Simulation summary

indium at the coincidence-lattice interface of rhodium (111) with the aluminum-terminated (0001) face of α-phase Al2O3, on the most strongly compressed Rh site, 0.75 nm²/solute, 3:1 matched surface cells, rotated 30°, Al2O3 strained by -2.2%/-2.2%; DFT-r2SCAN (remark: not checked against measurements; an idealized interface, with no sites tried inside the Al2O3; the cell's two interfaces act on each other across the thin layer; a lower structure may exist; a lower, rearranged form isn't counted; the host has moments that may be an artifact); segregation energy from a substitutional site in bulk Rh (negative if bound): -0.19 eV
Mn at the Rh(111)/TiN(111) coincidence interface with N-terminated TiN, substituting for Rh 1.0 Å from the interface plane, one solute atom per 1.00 nm², matched at 16:13 surface cells, rotated by 13.9°, TiN strained by -0.4% and -0.4%; DFT-r2SCAN (remark: not checked against measurements; an idealized interface, with no sites tried inside the TiN); segregation energy from a substitutional site in bulk Rh (negative if bound): -0.28 eV
Ta impurity at the Σ9 (114)[1-10] symmetric tilt grain boundary in face-centered cubic Rh, substituting for Rh in the grain-boundary plane, one solute per 1.23 nm² of GB area; DFT-r2SCAN (remark: this method missed its lab check); segregation energy from a substitutional site in bulk Rh (negative if bound): -0.01 eV
Mg at the coincidence interface of Rh(111) with two sheets of graphene, 1 solute per 0.81 nm², 13:16 surface-cell coincidence, twist 13.9°, graphene strain -1.6% and -1.6%; RPBE+D4 (remark: not checked against measurements; an idealized interface, with no sites tried inside the graphene; its dispersion energy is unsure; its electronic state is unsure); segregation energy from a substitutional site in bulk Rh (negative if bound) (most stable site): -1.24 eV
P at the Rh(111)/α-quartz SiO2(0001) coincidence interface with O-terminated SiO2, one impurity atom per 0.81 nm², near-coincidence match of 13:4 surface cells, in-plane rotation 13.9°, misfit accommodated by straining SiO2 -1.5% and -1.5%; RPBE (remark: not checked against measurements; an idealized interface, with no sites tried inside the SiO2; a lower, rearranged form isn't counted; may depend strongly on the coverage); segregation energy from a substitutional site in bulk Rh (negative if bound) (most stable site): -1.59 eV
interfacial Mn in the Rh(111)/bcc-Ta(110) coincidence-lattice supercell, substitution on the most open Rh site at one solute atom per 0.75 nm², 6:5 surface-cell supercell, twisted 19.5°, Ta strained by -0.4% and -2.4%; DFT-r2SCAN (remark: not checked against measurements; an idealized interface, with no sites tried inside the Ta); segregation energy from a substitutional site in bulk Rh (negative if bound): 0.64 eV
W at the Rh/TaN coincidence phase boundary, (111) plane of Rh against the N-terminated (0001) plane of WC-type TaN, substituting for Rh 0.9 Å from the interface plane, one solute atom per 1.00 nm², matched at 16:13 surface cells, rotated by 13.9°, TaN strained by 1.5% and 1.5%; DFT-r2SCAN (remark: not checked against measurements; an idealized interface, with no sites tried inside the TaN); segregation energy from a substitutional site in bulk Rh (negative if bound): -0.11 eV
tantalum at the coincidence-lattice interface of rhodium (111) with the (0001) face of β-phase Si3N4, on the most loosely packed Rh site, 1.56 nm²/solute, 25:3 matched surface cells, rotated 30°, Si3N4 strained by 2%/2%; DFT-r2SCAN (remark: not checked against measurements; an idealized interface, with no sites tried inside the Si3N4); segregation energy from a substitutional site in bulk Rh (negative if bound): 0.22 eV
Ru at the coincidence interface of Rh(111) with cubic (3C) SiC(111) terminated by Si, substituting for Rh 1.0 Å from the interface plane, one solute atom per 0.75 nm², matched at 4:3 surface cells, rotated by 30°, SiC strained by 0.7% and 0.7%; DFT-r2SCAN (remark: not checked against measurements; an idealized interface, with no sites tried inside the SiC); segregation energy from a substitutional site in bulk Rh (negative if bound): 0.18 eV
Mn solute atom at a CSL interface of Rh(111) and Ti(0001), replacing the most compressed Rh, coverage one solute atom per 1.00 nm², 16:13 matching of surface cells, rotation 13.9°, Ti strain 1.6% and 1.6%; DFT-r2SCAN (remark: not checked against measurements; an idealized interface, with no sites tried inside the Ti); segregation energy from a substitutional site in bulk Rh (negative if bound): 0.02 eV